First-principles data

Formula	Symmetry	Case	Theory	Result
B2 MgTl	Pm-3m	-	r2SCAN	D_calc 7.93 g/cm3; energy above the convex hull of competing phases 12 meV atom⁻¹; cohesive energy 1.93 eV per atom; D(EF) 0.34 per eV per atom
AuS₂Ta (0001) surface	#187	-	PBE	surface energy γ 0.73 J m-2
PbI2	P63/mmc	interstitial H	the study of a defect (r2SCAN+rVV10, against HSE06's band edges)	defect formation energy (DFE) with EF at the center of the band gap, under defect-favoring growth conditions 1.30 eV
BiIO₂Sr	#63	-	r2SCAN	magnetization M 0.00 μB per atom
La3Si5 on Si, doped to 3 × 10²⁰ cm⁻³	-	-	PBE	n-type Schottky barrier height 0.238 eV; work of separation 2.77 J m-2; depth of the Fermi level in the slab's own bands 0.00 eV; log₁₀ ρc (p-type) -8.78 Ω cm²
Ag₂BaS₂	#164	-	HSE06	calculated smallest direct band-gap energy Eg,dir 1.96 eV
GaAs:Zn (50% GaSb, [Zn] = 10^19.3 cm⁻³, growth temperature 550 °C, anion share 0.3)	-	-	r2SCAN	log10 of the hole concentration in cm⁻³ 19.30; acceptor energy level 0.0164 eV; common logarithm of the solubility per cubic centimeter 20.32; thermodynamic supersaturation -0.421 eV
10 µm of 3C-C, doped to 8e15 cm⁻³	-	-	PBEsol	mixing enthalpy ΔH_mix relative to the binaries 0.0 meV atom⁻¹